Simulation summary

Calculations on MgCdTe2 (P-4m2) (+3% biaxial strain in the (001) plane) with r²SCAN+D3(BJ) yield a mean atomic volume of 34.3 Å³ per atom. With DD-RSH-CAM, we obtain for Mg5SeS2Te2 (#44) a calculated bandgap energy of 3.21 eV.